crystal; symmetry; case; method; result
rock-salt RbI; -; neutral Cu interstitial defect, 32-atom host supercell; PBE+D3(BJ); "net spin magnetic moment per cell 1 Bohr magnetons; maximum site-projected spin moment 0.646 Bohr magnetons"
NaSn2(1 0 0) slab; Fmmm; 9.3 Å thick layer; PBEsol; work function φ 3.4 eV
Ge2SSe; P2_1/m; isolated sheet, layer count 3; rev-vdW-DF2; energy of cleavage 0.5 J m⁻²
Si5GeN8; Pm; neutral Ge interstitial, 28-atom cell, from the pure elements; PBE; E_f 5.7 eV
Hg2ZnSeTe2(1 0 0) slab; Imm2; 6.6 Å thick layer; HSEsol; theoretical energy gap 1.5 eV
CoNiAs2; P-3m1; (11-20) surface, 7.2 Å film; PET-OMat-S (machine-learned potential); surface energy 1.0 J m⁻²
NbVO5; Pmn2_1; -; PBE; "directionally averaged hole effective mass (harmonic mean) 2.361 m_e; Voigt–Reuss–Hill shear modulus 39.76 GPa; E_Hill 105.0 GPa; Poisson's ratio ν_H in the Hill approximation 0.320; speed of sound (longitudinal, polycrystalline) 6.191 km/s"
Ba2LaCu3O6; P4/mmm; -; PBEsol; "lattice constant a 3.894 Å; c-axis length 11.95 Å"